Simulation summary

r2SCAN meta-GGA run on TiCo₆Si₆ [#162], point defect Sb_{Si} (site 1 of 3), substitution level 1/18 (remark: doubtful: it includes the strain energy of another functional's geometry) finished: ΔE_sub = 2.36 eV